r2SCAN+rVV10 run on Gd-doped polar orthorhombic Hf₀.₅Zr₀.₅O₂ (Pca2₁) with Gd on 6.25% of cation sites and charge-compensating vacancies on 1.56% of O sites, (001) thin film under -1% biaxial strain, one quasirandom Hf₁₅Zr₁₅Gd₂O₆₃ supercell finished: average Bader charge of Gd = 2.19 e, average Bader charge of Hf = 2.72 e, average Bader charge of Zr = 2.68 e, average Bader charge of O = -1.36 e